Computed values

[DFT-PBEsol] Ir2HgO6 (space group P-31m), neutral v_O, 27-atom host supercell (remark: doubtful: two programs disagree under PBEsol): net spin moment of the cell = 0.150 μB
[AM05] ScIn2Ga3N6 (space group P3m1), C_N (next to 3 Ga and 1 Sc), site fraction 1/24: net spin moment of the cell = 1 μB, largest spin moment on one atom = 0.492 μB
[r2SCANh] Na3InSb2 (space group P2_1/c), Sn_Sb (site 3 of 4), site fraction 1/16: net spin moment of the cell = 1 μB, largest spin moment on one atom = 0.283 μB
[PBEsol+SOC] ceria (CeO2) (space group Fm-3m), C substituting for O, 2.5% C: net spin moment of the cell = 1.991 μB, largest spin moment on one atom = 0.661 μB, largest orbital moment on one atom, in size = 0.008 μB
[DFT (r2SCAN)] ordered Mg0.25Zn0.75O (space group Cmcm), neutral v_Zn (site 1 of 2), 32-atom host supercell: net spin moment of the cell = 2 μB, largest spin moment on one atom = 0.352 μB
[MS2] chalcopyrite CdGeAs2 (space group I-42d), Cr_Ge, 25% Cr-doped: net spin moment of the cell = 2 μB, largest spin moment on one atom = 2.382 μB
[DFT-PBEsol] LiAlO2 (space group I41/amd), Cd substituting for Al, 1 in 10: net spin moment of the cell = 0.999 μB, largest spin moment on one atom = 0.193 μB
[DFT (LDA)] Y8CGe3Te4 (space group R-3m), neutral Y_i, 32-atom host supercell (remark: doubtful: the moment doesn't fit the electron count, so bands are partly filled on this k-mesh): net spin moment of the cell = 0.667 μB, largest spin moment on one atom = 0.178 μB